| crystal | system | theory | remark | oxygen-17 quadrupolar coupling C_Q [MHz] | asymmetry parameter η of the electric field gradient tensor |
|---|---|---|---|---|---|
| amorphous-phase InGaZnO4 | O atom (neighbours Ga at 1.92 Å (which has 4 O), Zn at 1.97 Å (4 O), In at 2.13 Å (5 O), Zn at 2.25 Å (5 O); 2.48 Å from the defect) at an O vacancy (charge 0; the missing O was bonded to 3 In and 1 Ga; nearest metals Ga at 1.8 Å, In at 2.0 Å, In at 2.3 Å, In at 2.6 Å and Ga at 3.6 Å) | LAK on r2SCAN geometries | such values missed their lab check; a learned potential made the glass; it may ionize in a larger cell | 1.91 | 0.55 |